Formula & Symmetry & Case & Theory & Remark & Result \\
\hline
Be2ZnCdO4 & Pm & -1% uniaxial strain along [100] & MACE-MPA-0 (machine-learned potential) & - & total energy per atom referenced to zero strain 0.467 meV per atom; stress along the uniaxial loading direction (positive for tension) -1.512 GPa \\
rhombohedral SnZrO$_3$ & R3m, rhombohedral & under biaxial strain of +0.5% in the (0001) plane & DFT (PBEsol) & - & total energy per atom referenced to zero strain 0.529 meV per atom; ⟨σ$_∥$⟩ (tension positive) 1.321 GPa \\
rhombohedral LaYAl$_2$O$_6$ & R32, rhombohedral & under biaxial strain of +0.75% in the (10-10) plane & r2SCAN meta-GGA & doubtful: the cells may differ in a second way, such as a distortion that only some of them made, so their differences needn't come from the stated change & total energy per atom referenced to zero strain 0.559 meV per atom; ⟨σ$_∥$⟩ (tension positive) 2.882 GPa \\
SrGa2Se4 & Cccm & -1.2% biaxial strain in the (010) plane & DFT (PBEsol) & - & total energy per atom referenced to zero strain 2.022 meV per atom; ⟨σ$_∥$⟩ (tension positive) -0.967 GPa \\
tetragonal Y$_2$ScInN$_4$ & I-4m2, tetragonal & under biaxial strain of +4.5% in the (001) plane & MACE-MPA-0 (machine-learned potential) & - & total energy per atom referenced to zero strain 45.50 meV per atom; ⟨σ$_∥$⟩ (tension positive) 10.63 GPa \\
InAlN2 & Cm & +1.5% uniaxial strain along [100] & RPBE & - & total energy per atom referenced to zero strain 1.811 meV per atom; stress along the uniaxial loading direction (positive for tension) 2.986 GPa \\
YSc2In2N5 & Imm2 & +0.8% biaxial strain in the (001) plane & DFT (PBEsol) & - & total energy per atom referenced to zero strain 1.931 meV per atom; ⟨σ$_∥$⟩ (tension positive) 3.092 GPa \\
orthorhombic MnFe$_2$Co$_4$Ni$_5$ & Pmm2, orthorhombic & under biaxial strain of +1.6% in the (001) plane & MACE-MPA-0 (machine-learned potential) & - & total energy per atom referenced to zero strain 3.464 meV per atom; ⟨σ$_∥$⟩ (tension positive) 2.959 GPa \\
tetragonal Sr$_2$HfTiO$_6$ & P4/mmm, tetragonal & +0.5% [100] uniaxial strain & DFT (PBEsol) & - & total energy per atom referenced to zero strain 0.228 meV per atom; stress along the uniaxial loading direction (positive for tension) 1.286 GPa \\
monoclinic HfTiSn$_2$S$_8$ & C2/m, monoclinic & +3% shear deformation between [100] and [010] & r2SCAN meta-GGA & - & total energy per atom referenced to zero strain 2.066 meV per atom; shear stress component 0.970 GPa \\
YRh3C & Pm-3m & -1.5% uniaxial strain along [111] & DFT (PBE) & - & total energy per atom referenced to zero strain 2.160 meV per atom; stress along the uniaxial loading direction (positive for tension) -3.155 GPa \\
monoclinic Hf$_3$TiSe$_8$ & C2/m, monoclinic & +1.5% shear deformation between [100] and [010] & r2SCAN+D3(BJ) & - & total energy per atom referenced to zero strain 0.218 meV per atom; shear stress component 0.196 GPa \\